First-principles data

- β-PbO [Pbcm]: r²SCAN+rVV10 shear modulus μ 15 GPa, Young's modulus 38 GPa
- hexagonal Ni3Pt3Ge2Si [P-62m, #189]: r²SCAN shear modulus μ 57 GPa, Young's modulus 157 GPa
- RbI2Br [P213]: r²SCAN+rVV10 shear modulus μ 4 GPa, Young's modulus 10 GPa
- SiN2 [Pa-3]: GGA-PBE shear modulus μ 335 GPa, Young's modulus 745 GPa
- orthorhombic CaCdSn [Pnma, #62]: r²SCAN+rVV10 shear modulus μ 28 GPa, Young's modulus 71 GPa
- orthorhombic ErNiGa [Pnma, #62]: GGA-PBE shear modulus μ 28.6 GPa, Young's modulus 78 GPa
- rhombohedral TlCd2SbTe4 [R-3m, #166]: r²SCAN+rVV10 shear modulus μ 11 GPa, Young's modulus 31 GPa
- monoclinic CaMgAu2 [P21/m, #11]: r²SCAN shear modulus μ 20 GPa, Young's modulus 52 GPa